Calculated properties

According to r²SCAN, NiPd6Ag2 (Fmmm) has a site moments (Ni) of 1.25 μB. At the r²SCAN level, VMn₂Al₅ (I4/mmm, tetragonal) shows a site moments (V) of -0.79 μB and a site moments (Mn) of 2.80 μB. According to r²SCAN, AgPuMo₂O₈ (I4̄, tetragonal) has a site moments (Pu) of 4.43 μB. According to r2SCAN+U, K₂Cu₃CoF₁₂ (P1̄, triclinic) has a site moments (Co) of 3.04 μB. At the r²SCAN level, Ti₄Mn₃Ru (P4/mmm, tetragonal) shows a site moments (Ru) of 0.14 μB. According to r²SCAN, Gd5Ge3O (P63/mcm) has a site moments (Ge) of -0.17 μB and a site moments (O) of -0.06 μB. At the r²SCAN level, Fe₄Rh₄Pd₅ (I4/m, tetragonal) shows a site moments (Fe) of 3.42 μB and a site moments (Rh) of 0.95 μB. According to r²SCAN, CuNi₆S₈ (R3̄, rhombohedral) has a site moments (Ni) of 0.32 μB. According to r²SCAN, EuAs2O6 (P-31m) has a site moments (Eu) of 6.67 μB. At the r2SCAN+U+rVV10 level, KCuPuCl₆ (P1̄, triclinic) shows a site moments (Cu) of -0.25 μB and a site moments (Pu) of 4.16 μB. According to r²SCAN, V₂RhPt₅ (Amm2, orthorhombic) has a site moments (Rh) of -0.40 μB. According to r²SCAN, CsK2ZnF6 (P21/c) has a site moments (Zn) of 0.28 μB. At the r2SCAN+U level, Gd2V2O7 (Fd-3m) shows a site moments (V) of 0.85 μB. According to r²SCAN, RhPd₄Pt₃ (Pmm2, orthorhombic) has a site moments (Rh) of 1.23 μB. According to r²SCAN, Nb₂SbO₆ (C2/c, monoclinic) has a site moments (Nb) of 0.22 μB. At the r2SCAN+rVV10 level, Rb₃Sc₂USe₆ (C2/m, monoclinic) shows a site moments (Sc) of 0.05 μB and a site moments (U) of 2.62 μB. At the r2SCAN+rVV10 level, Ba4InO (Cmcm) shows a site moments (In) of -0.06 μB. At the r²SCAN level, CaY₁₂Co₆ (Im3̄, cubic) shows a site moments (Ca) of 0.08 μB, a site moments (Y) of -0.12 μB and a site moments (Co) of 0.97 μB. At the r²SCAN level, Ba₅Eu (Cmmm, orthorhombic) shows a site moments (Eu) of 7.32 μB. At the r2SCAN+U level, spodiosite-type Ca₂CrO₄Cl shows a site moments (Cr) of 0.76 μB. At the r²SCAN level, K₃ReClF₆ (P4/mbm, tetragonal) shows a site moments (Re) of 1.47 μB. At the r2SCAN+U level, Ce₃PuO₈ (R3̄m, rhombohedral) shows a site moments (Pu) of 3.65 μB. According to r²SCAN, EuI₂·2H₂O (C2/c, monoclinic) has a site moments (Eu) of 6.85 μB. At the r²SCAN level, CrPd4CuGa2 (P4/mmm) shows a site moments (Cr) of 3.61 μB, a site moments (Pd) of 0.12 μB and a site moments (Cu) of 0.07 μB. At the r2SCAN+U level, Mg₃Cr₂O₈ (C222₁, orthorhombic) shows a site moments (Cr) of 0.85 μB. According to r²SCAN, FeNi14P (P4/mmm) has a site moments (Fe) of 3.11 μB and a site moments (P) of 0.05 μB. According to r²SCAN, V₂FeRu₃ (P4/mmm, tetragonal) has a site moments (V) of -0.46 μB and a site moments (Fe) of 3.37 μB. At the r²SCAN level, Mn₂NiCuSb₂ (R3m, rhombohedral) shows a site moments (Ni) of 0.35 μB and a site moments (Cu) of 0.09 μB. According to r²SCAN, Ti₂Mn₃Fe (R3̄m, rhombohedral) has a site moments (Ti) of -1.04 μB, a site moments (Mn) of 2.17 μB and a site moments (Fe) of 1.81 μB. At the r2SCAN+rVV10 level, K₃Cu₂PuCl₉ (C2/m, monoclinic) shows a site moments (Cu) of -0.28 μB and a site moments (Pu) of 4.48 μB. According to r2SCAN+U, Ba₂CoReO₆ (Fm3̄m, cubic) has a site moments (Co) of 2.60 μB and a site moments (Re) of -0.40 μB. According to r²SCAN, UCoP₂ (P4/nmm, tetragonal) has a site moments (U) of 2.04 μB and a site moments (Co) of 0.29 μB.